Compound; Space group; Case; Theory; Remark; Result
amorphous phase of La2O3; -; reaction La-O + HBr → La-Br + H-O of one molecule with one La-O bond, average of 3 typical bonds; r2SCAN+rVV10; "this method missed its lab check on reaction energies; a learned potential made the glass; the search is unsure in glasses with a metal; at some sites the attacked bond doesn't fully break; at some sites it includes a lasting rearrangement of the glass"; E(product) − E(empty glass) − E(free molecule) -1.18 eV
4H polytype of SiC (P6₃mc) with manganese substituted for 6.25% of its carbon atoms (3.0×10²¹ dopants per cm³); -; q = 0 dopants repeated periodically, hexagonal site bonded to 4 Si, r2SCAN lattice constants of the undoped host, Cₛ site symmetry, spin-orbit omitted; TASK on r2SCAN geometries; "not checked against measurements; another form is close in energy, and other methods may prefer it; one dopant per cell can't show mixed charge states"; number of mobile carriers per dopant in the bands of the host 0.00
tantalum silicide (TaSi2); P6222; P bound to the Si vacancy, P coordinated by 5 Ta and 7 Si, vacancy formation energy included, P from PH3 releasing H2, removed Si referenced to elemental Si; r2SCAN+rVV10 on rescaled r2SCAN geometries; not checked against measurements; "E_sol (no ZPE) -0.10 eV; dissolution energy with r2SCAN zero-point correction -0.29 eV"
diffusion of the pair of substitutional S and a vacancy on Si sites along the (011) twin boundary in MnP-type NiSi; -; -; PBEsol; not checked against measurements; "activation energy for migration along [100] 1.38 eV; activation energy for migration along [01-1] 1.38 eV; lowest-direction migration energy relative to bulk -0.18 eV; migration barrier in the easiest direction minus the bulk's, plus the segregation energy -0.48 eV"
ZrB2; P6/mmm; Sb on B's site, rich limits set by the pure elements or spontaneous vacancies, ignoring other compounds; PBEsol on r2SCAN geometries; "not checked against measurements; may not be converged with the cell's size"; "defect formation energy of dissolved Sb, Zr-rich chemical potentials, bulk Sb reference 5.73 eV; defect formation energy of dissolved Sb, B-rich chemical potentials, bulk Sb reference 7.35 eV"
bare Al(111); -; "band of the antisymmetric N-C stretch of CH3 bonded to N (mixed with the rock of CH3 bonded to N; the lower in wavenumber of 2 such; one mode per cell) at the reacting site after the step SiMe3* → SiMe2* + Me* (earlier: SiMe3(NMe2) dissociates at its bond to NMe2), 1.1 nm² cell"; r2SCAN+rVV10; "not checked against measurements; the product may have lower forms"; IR band intensity per simulation cell (electric field along the surface normal) 0.0 km/mol
transition state of the gas-phase protolysis Al(N(CH3)2)3 + PH3 → Al(N(CH3)2)2(PH2) + HN(CH3)2; -; S = 0 pathway; ωB97X-D3(BJ); -; "bond-breaking Al···N distance 1.88 angstrom; Mayer bond order (MBO) of the Al–N bond being broken 0.77; bond-breaking H···P distance 1.70 angstrom; Mayer bond order (MBO) of the H–P bond being broken 0.53; forming Al–P bond length 2.73 angstrom; Al–P Mayer bond order (forming bond) 0.51"
reaction Cu(dmap)2* → Cu(CH3N(CH3)CH2CH(CH2)O)(dmap)* + H* on Al-terminated θ-CuAl2(001) precovered with 2.7 CH3CH(CH2)CH3 per nm²; -; 1.83 nm² cell, dmap: 1-dimethylamino-2-propoxide; RPBE//rev-vdW-DF2; "the surface itself rearranges; the layer rearranges into a higher form than its reference, and a lower one may exist; the search may have missed a lower arrangement of the layer; it binds differently on the clean surface"; transition-state energy relative to that on the clean surface, both referenced to the gas phase 2.61 eV
hafnium zirconium oxide (HfZrO4); Pc; nitrogen at an interstitial site (N_{i}), M_tot = 0 μ_B at q = +1, M_tot = 1 μ_B at q = 0; DD-r2SCAN; "a lower electronic state was found; the host also self-traps holes; such values missed their lab check"; vertical emission energy for radiative hole capture at charge state 0 0.66 eV
amorphous multicomponent oxide with In, Ga and Zn cations in a mole ratio of 3:1:2; -; "O atom (bonded to 2 Ga and 2 Zn; to 2 Ga and 1 Zn without the defect; 3.21 Å from the defect) at an O vacancy with one H 2.8 Å away (charge -1; as H on metal; the missing O was bonded to 2 In, 1 Ga and 1 Zn; the metals nearest to the vacant site are In at 1.5 Å, In at 2.1 Å, Zn at 2.2 Å, Ga at 2.2 Å and Ga at 3.4 Å)"; LAK on r2SCAN geometries; "such values missed their lab check; a learned potential made the glass; metals trap two of the electrons, and in HSE06 such forms are almost never as stable as charge +1"; ¹⁷O quadrupolar coupling constant C_Q 2.20 MHz
cleavage of Al-N in Al(OH)2(H2O)-NHAl(OH)2(H2O) by HOOC-COOH in water, Al(OH)2(H2O)-NHAl(OH)2(H2O) being a cluster model of AlN; -; 3 additional explicit water molecules, 1 M etchant, pathway in which the metal first binds the incoming group; r2SCAN-D4/SMD//B3LYP-D4; "this method missed its lab check; includes the metal's uptake of water; the metal may hold too few waters; forms with a further bridge, which can be much lower, were left out"; "reactant-complex free energy at 25 °C, referenced to the free reactants -50.6 kJ mol⁻¹; G_rel of the 1st TS (forming Al–O bond, 25 °C, zero at separated reactants) -17.3 kJ mol⁻¹; free energy of intermediate 1 (bond not yet cleaved, new ligand other than water bound to the metal) at 25 °C with respect to the separated reactants -63.9 kJ mol⁻¹; ΔG(IM2) relative to isolated reactants (bond unbroken, new metal-bound group other than H₂O, T = 25 °C) -104.1 kJ mol⁻¹; free energy of the third transition state (Al-N bond breaking) with respect to the isolated reactants at 25 °C -35.6 kJ mol⁻¹; relative free energy of the product complex (PC) at 25 °C, with the sum of the isolated reactants set to zero -146.6 kJ mol⁻¹"
wet-etch step in which aqueous F⁻ breaks the Si-Ge bond of the SiGe cluster model Si(OH)3-Ge(GeH3)3; -; plus 3 explicit H2O, etchant conc. 1 M, proceeding associatively; ωB97M-V/C-PCM//B3LYP-D4; this method missed its lab check; relative free energy of the product complex (PC) at 25 °C, with the sum of the isolated reactants set to zero -50.6 kJ mol⁻¹
zinc blende Zn0.67Mg0.33O with Al on 12.5% of the cation sites and compensating vacancies on 6.25% of the cation sites; -; stress-free, one quasi-random Zn23Mg16Al6O48 cell; HSE06 on r2SCAN+rVV10 geometries; not checked against measurements; "valence band top measured from that of the wurtzite phase, using anion alignment 0.00 eV; conduction-band offset relative to the wurtzite phase, aligned at the anions -0.11 eV"
non-crystalline SiOCN with 11 atom % H (represented by Si40O40N18C10H14); -; reaction Si-O + CH3OH → Si-OCH3 + H-O of one molecule with one Si-O bond, at a typical Si–O–Si linkage of 120°, breaking bond 1.6 Å, target Si bonded to 3 O and 1 C, leaving O to 2 Si; r2SCAN+rVV10; "the glass is a bond-switching model; rough, as the saddle's unstable mode wasn't resolved; the attacked bond doesn't fully break; a higher saddle may lie on the way"; ZPE correction to the barrier measured from the separated reactants (free gas and empty glass) 0.04 eV
amorphous Ga-Zn mixed oxide with a molar Ga-to-Zn ratio of 1:5; -; "O atom (bonded to 2 Ga and 2 Zn; 2.82 Å from the defect) at an O vacancy with one H 2.8 Å away (charge -1; as H on metal; the missing O was bonded to 1 Ga and 2 Zn; the metals nearest to the vacant site are Zn at 1.5 Å, Ga at 1.6 Å, Zn at 1.9 Å, Zn at 3.2 Å and Zn at 3.5 Å)"; r2SCAN; "not checked against measurements; a learned potential made the glass; metals trap two of the electrons, and in HSE06 such forms are almost never as stable as charge +1; without the cell's charged background, about 0.2 eV higher per unit of positive charge; with the core hole its sign may differ"; "O 1s BE shift (initial state only) vs. mean O BE of the defect-free film 0.00 eV; O 1s binding energy shift without final-state effects, relative to the same atom in the absence of the defect -0.04 eV"
V_O near the interface of m-HfO2 (001) over amorphous SiO2; -; 0.5 Å into the monoclinic HfO2 from interface 2, total charge 0, reaction: the O vacancy + H2 → 2 H on its cations; RPBE + transition-state theory with a kT/h prefactor; "one path at one site in one model; not checked against measurements"; "log10 of the ZPE-corrected reverse rate constant in s⁻¹ at 125 °C -16.3; log10 of the ZPE-corrected reverse rate constant in s⁻¹ at 400 °C -4.1"